Calculated properties

rSCAN predicts that GaAl2Sb3 (P3m1) (remark: doubtful: the cell isn't fully relaxed) has a calculated band gap Eg of 0.70 eV.
HSE06 gives ω-Ti (+2.4% shear strain between [11-20] and [1-100]) a calculated band gap Eg of 0.00 eV. In experiments on unstrained Ti (hexagonal), the band gap is 0 eV (a metal, no gap).
TM predicts that TiNi4Zn2Ge (Immm, no. 71) has a calculated band gap Eg of 0.00 eV.
r²SCAN+D3(BJ) predicts that Zr4N4BrClI2 (Fmm2, no. 42) has a calculated band gap Eg of 1.78 eV.
HSE06 predicts that NaSr2Fe2N3 (C2/c, no. 15) has a calculated band gap Eg of 1.68 eV.
PBEsol predicts that MoSbF6 (R-3, no. 148) has a calculated band gap Eg of 1.42 eV.
PBEsol gives rock-salt SiC (Fm-3m) a calculated band gap Eg of 0.00 eV. Experimentally, SiC (phase not stated) has a band gap of 3.23 eV (one of several polytypes).
GW (G0W0 from PBE) gives TlInB2O6 (R-3, no. 148) a calculated band gap Eg of 3.17 eV.
HSE06+D3 gives C7H3ClN2O2 (P-1, no. 2) (+0.8% uniaxial strain along [010]) a calculated band gap Eg of 3.86 eV.
HSE06 predicts that Fr9Bi2Sb (Immm, no. 71) (-2.25% biaxial strain in the (010) plane, other dimensions held) has a calculated band gap Eg of 0.28 eV.
HSE06+D3 gives CH3F2NOS (P-1, no. 2) (+2% biaxial strain in the (100) plane, other dimensions held) a calculated band gap Eg of 6.94 eV.
HSE06 gives SnGeSi (P-3m1) a calculated band gap Eg of 0.00 eV.